1. LiMg (space group Cmme), 2 + 2 superlattice: DFT (r2SCAN) electronic DOS in a window of about ±0.4 eV centered on the Fermi energy 0.371 states/eV per atom
2. ScAlIn₂ (space group P4/mmm, tetragonal): DFT-PBE electronic DOS in a window of about ±0.4 eV centered on the Fermi energy 0.441 states/eV per atom, mixing enthalpy with respect to Pm3̄m ScAl₃ and Pm3̄m ScIn₃ 56.76 meV per atom